Computed values

[r2SCAN] IrPd2Zn5 in I4/mmm: volume = 13.8 Å³ per atom
[PBEsol] Mg3ZrPt2 in Pmc21: lowest optical phonon at the zone centre (negative if imaginary) = 43.68 cm⁻¹
[r2SCAN] Pt2Se3Te in P2/m, monoclinic, two-dimensional crystal, 2L: density of states within about 0.2 eV of the Fermi level = 0.176 states/eV per atom
[r2SCAN] Si4C3Ge in Amm2, orthorhombic: density of states within about 0.4 eV of the Fermi level = 0.098 states/eV per atom
[r2SCAN] Ti2AlC in R-3m, neutral N interstitial, 28-atom cell, from the pure elements: formation energy = -1.24 eV
[mTASK] NbS2H in R3m, rhombohedral: calculated smallest direct gap = 2.963 eV
[PET-OMat-S (machine-learned potential)] LaRh2SbAs in P4/nmm, tetragonal, (100) face, 4.4 Å thick film: surface energy = 0.80 J/m²
[HSE06] In3Ga2P2As3 in Cm, monoclinic: calculated band gap = 0.96 eV
[r2SCAN] HfFe4Pt in F-43m, cubic: lattice constant a = 6.883 Å
[PBEsol] TiMo in Pmmn, (010) surface, 8.9 Å film: surface energy = 2.48 J/m²
[r2SCAN+SOC] Pd3Au4AgSn8 in P-3m1, trigonal, Ga substitutional on Sn (Ga_{Sn}) (site 4 of 4), 1 of 24 replaced: density of states within about 0.4 eV of the Fermi level = 0.360 states/eV per atom
[r2SCAN] La6AsP2Te3 in P-1, triclinic: density of states within about 0.4 eV of the Fermi level = 0.410 states/eV per atom
[MACE-MPA-0 (machine-learned potential)] Nb2CrRuN2 in P4mm, tetragonal: volume = 11.7 Å³ per atom
[r2SCAN] Rb2ScAgF6 in R-3, rhombohedral: formation energy = -3.20 eV per atom
[OFR2] B8 AlAs: density of states within about 0.4 eV of the Fermi level = 0.218 states/eV per atom
[r2SCAN] Fe3Al2B2 in Cmmm, orthorhombic, (110) face, 5.7 Å thick film (remark: doubtful): work function = 4.54 eV